compound & system & theory & remark & result \\
\hline
α-cristobalite SiO$_2$(101) slab bearing 4.9 NH$_2$ per square nanometer of surface & band of the Si-N stretch of NH2 bonded to Si (one mode per cell) at the reacting site after the step N-H* + Hf(NEtMe)4 → N-Hf(NEtMe)3* + HNEtMe, 1.6 nm² supercell & rev-vdW-DF2 & not checked against measurements; one of several forms of this termination; the product may have lower forms & surface-normal component of the infrared intensity per cell 5.2 km/mol \\
(0001)-oriented β-Si$_3$N$_4$ with 6.0 OH and 6.0 NH surface species per nm² & band of the N-H stretch of hydrogen-bonded NH bonded to two Si (one mode per cell) at the reacting site after the step O-H* + Hf(NMe2)4 → O-Hf(NMe2)3* + HNMe2, 1.5 nm² supercell & PBEsol & not checked against measurements; the product may have lower forms; rough, from few k-points & IR intensity per cell summed over both in-plane directions 270 km/mol \\